wolframite-type ScTaO4 (P2/c), O vacancy, site 4g at 0.28 0.39 0.06 by r2SCAN with HSE06 band edges (remark: further charges may be stable) → double donor level (+2/+1) above E_v 3.65 eV, double donor level (+2/+1) below E_c 2.15 eV, donor level (+1/0) above E_v 3.99 eV, donor level (+1/0) below E_c 1.81 eV, acceptor level (0/-1) above E_v 5.08 eV, acceptor level (0/-1) below E_c 0.72 eV
Mg2GeS4 (Pnma), interstitial S by r2SCAN with HSE06 band edges → E_ZPL (electron capture, initial charge +1) 2.70 eV, structural relaxation energy after a defect of charge +1 captures an electron 0.59 eV, mean phonon energy ħω for electron capture at q = +1 33 meV, lower limit on the Huang–Rhys factor for electron capture by a center of charge +1 17.8, classical nonradiative multiphonon (NMP) barrier for electron capture in charge state +1 1.87 eV, emission peak energy for radiative electron capture in charge state +1 2.10 eV